Within r2SCAN, ScMn2Ge2 (space group I4/mmm) is found to have a Drude plasma energy ħΩ_p of 2.41 eV, an rms band velocity at the Fermi level of 2.32 ×10⁵ m/s, a ρ0λ product of 21.3 ×10⁻¹⁶ Ω m², a lowest Drude plasma frequency of 2.06 eV, a highest plasma frequency ωp in any direction of 2.57 eV and a ρλ product along the best axis of 19.3 ×10⁻¹⁶ Ω m². AuNbS2 (space group P-6m2) was studied in r2SCAN, where its Drude plasma energy ħΩ_p equals 0.72 eV, its rms band velocity at the Fermi level equals 2.70 ×10⁵ m/s, its ρ0λ product equals 271 ×10⁻¹⁶ Ω m², its lowest Drude plasma frequency equals 0.69 eV, its highest plasma frequency ωp in any direction equals 0.76 eV and its ρλ product along the best axis equals 269 ×10⁻¹⁶ Ω m².